First-principles data

DFT (r2SCAN) gives Sr2Ga2O5 (space group Pbca) a cell volume per atom of 14.3 Å³/atom.
hybrid DFT (HSE06) predicts that La2GaAlO6 (space group R-3) has a cell volume per atom of 11.3 Å³/atom.
DFT (r2SCAN) predicts that Ti2AlN MAX phase has a cell volume per atom of 13.1 Å³/atom.
DFT (r2SCAN) predicts that Sc3ZrN4 (space group I4/mmm) has a cell volume per atom of 11.5 Å³/atom.
DFT (r2SCAN) predicts that LaSm2Th4N7 (space group P63/mmc) has a cell volume per atom of 17.2 Å³/atom.
DFT (r2SCAN) predicts that Li2CuBi (space group F-43m) has a cell volume per atom of 17.0 Å³/atom.
DFT (r2SCAN) predicts that Re4Ge2Si5 (space group P-4c2) has a cell volume per atom of 14.1 Å³/atom.
rev-vdW-DF2 gives BaCd2BiSb (space group Pnma) a cell volume per atom of 32.5 Å³/atom.
DFT (r2SCAN) predicts that NaBa4Sc2B8O18Cl3 (space group P42nm) has a cell volume per atom of 14.6 Å³/atom.
DFT (r2SCAN) predicts that LaBiHf2O7 (space group Cc) has a cell volume per atom of 14.4 Å³/atom.
DFT (r2SCAN) gives Cu2Zn3Se5 (space group R3m) a cell volume per atom of 21.6 Å³/atom.
r2SCANh predicts that Cu3TaTe4 (space group P-42m) has a cell volume per atom of 27.5 Å³/atom.